When La1 O2 Pr1 Te1 (I4mm, No. 107) is calculated with r²SCAN, the n-type DOS effective mass is 5.4 m0, the N_c at 300 K is 3.2e+20 cm^-3, the energy separation to the next conduction band is 1.00 eV, the m_h* is 0.56 m0, the m_h* (DOS) is 3.0 m0 and the 300 K effective density of valence-band states N_V is 1.3e+20 cm^-3.

We ran r2SCAN+rVV10 on Rb2TlBr5 (I4mm) and found that its n-type DOS effective mass is 0.43 m0, its N_c at 300 K is 7e+18 cm^-3, its energy separation to the next conduction band is 2.98 eV, its m_h* is 1.5 m0, its m_h* (DOS) is 5.6 m0 and its 300 K effective density of valence-band states N_V is 3.3e+20 cm^-3.

When Cu2 Fe1 O7 Sr2 Y1 (Ima2, No. 46) is calculated with r2SCAN+U, the n-type DOS effective mass is 2.4 m0, the N_c at 300 K is 9.1e+19 cm^-3, the separation between the lowest conduction band and the next one of the same spin is 0.00 eV, the m_h* is 0.60 m0, the m_h* (DOS) is 2.4 m0 and the 300 K effective density of valence-band states N_V is 9.1e+19 cm^-3.

When lithium triniobate (Cmcm, No. 63) is calculated with r²SCAN, the n-type DOS effective mass is 2.0 m0, the N_c at 300 K is 7.1e+19 cm^-3, the energy separation to the next conduction band is 0.04 eV, the m_h* is 5.8 m0, the m_h* (DOS) is 9.7 m0 and the 300 K effective density of valence-band states N_V is 7.6e+20 cm^-3.

When Al1 Ca1 Ga1 Se4 (P4/nbm, No. 125) is calculated with r2SCAN+rVV10, the n-type DOS effective mass is 0.37 m0, the N_c at 300 K is 5.6e+18 cm^-3, the energy separation to the next conduction band is 0.70 eV, the m_h* is 0.72 m0, the m_h* (DOS) is 2.1 m0 and the 300 K effective density of valence-band states N_V is 7.7e+19 cm^-3.

We ran r2SCAN+rVV10 on Li1 Ra1 Sb1 (P63/mmc, No. 194) and found that its n-type DOS effective mass is 0.69 m0, its N_c at 300 K is 1.4e+19 cm^-3, its energy separation to the next conduction band is 0.20 eV, its m_h* is 0.52 m0, its m_h* (DOS) is 0.86 m0 and its 300 K effective density of valence-band states N_V is 2e+19 cm^-3.

When Cl1 Cu2 Hg1 I3 (Cm, No. 8) is calculated with r2SCAN+rVV10, the n-type DOS effective mass is 0.35 m0, the N_c at 300 K is 5.1e+18 cm^-3, the energy separation to the next conduction band is 2.13 eV, the m_h* is 1.3 m0, the m_h* (DOS) is 2.0 m0 and the 300 K effective density of valence-band states N_V is 7.2e+19 cm^-3.

We ran r²SCAN on ordered Mg0.25Zn0.75O (Cm, No. 8) and found that its n-type DOS effective mass is 0.25 m0, its N_c at 300 K is 3.2e+18 cm^-3, its energy separation to the next conduction band is 4.36 eV, its m_h* is 2.1 m0, its m_h* (DOS) is 2.9 m0 and its 300 K effective density of valence-band states N_V is 1.2e+20 cm^-3.

When Mn1 Nb1 O8 P2 (P21/m, No. 11) is calculated with r2SCAN+U, the n-type DOS effective mass is 7.4 m0, the N_c at 300 K is 5e+20 cm^-3, the separation between the lowest conduction band and the next one of the same spin is 0.00 eV, the exchange splitting between the conduction band minima of the two spin channels is 0.47 eV, the m_h* is 8.8 m0 and the m_h* (DOS) is 6.8 m0.

We ran r²SCAN on Li3SrNbN3 (R-3) and found that its n-type DOS effective mass is 9.1 m0, its N_c at 300 K is 6.9e+20 cm^-3, its energy separation to the next conduction band is 0.00 eV, its m_h* is 7.7 m0, its m_h* (DOS) is 14 m0 and its 300 K effective density of valence-band states N_V is 1.3e+21 cm^-3.

We ran r2SCAN+rVV10 on Br6 Pd1 Pt1 (P-31m, No. 162) and found that its n-type DOS effective mass is 15 m0, its N_c at 300 K is 1.4e+21 cm^-3, its separation between the lowest conduction band and the next one of the same spin is 0.00 eV, its m_h* is 5.5 m0, its m_h* (DOS) is 11 m0 and its 300 K effective density of valence-band states N_V is 9.1e+20 cm^-3.

We ran r2SCAN+rVV10 on sodium tetrachloromercurate(II) (Cmmm, No. 65) and found that its n-type DOS effective mass is 0.53 m0, its N_c at 300 K is 9.6e+18 cm^-3, its energy separation to the next conduction band is 3.59 eV, its m_h* is 3.0 m0, its m_h* (DOS) is 6.7 m0 and its 300 K effective density of valence-band states N_V is 4.4e+20 cm^-3.